Computed values

With PET-OMat-S (machine-learned potential), we obtain for BaAs3 (space group C2/m) an energy of formation of -0.60 eV/atom.
Calculations on SrMgGe3 (space group Cmcm) with r2SCAN+rVV10 (remark: doubtful: it includes the strain energy of another functional's geometry) yield an energy of formation of -0.36 eV/atom.
Calculations on ordered Ba0.5Sr1.5Au3 (space group Amm2) with DFT (PBEsol) yield an energy of formation of -0.67 eV/atom.
Calculations on GdSn2 (space group Cmcm) with MACE-MPA-0 (machine-learned potential) yield an energy of formation of -0.61 eV/atom.